Simulation summary

RPBE gives Ti in place of Si at the (101) twin boundary in C54-phase TiSi2 (1.24 solute atoms per nm², with a the shortest axis and c the longest) (remark: not checked against measurements) a segregation energy at the most favourable site relative to the corresponding bulk TiSi2 site, negative if bound of -0.60 eV.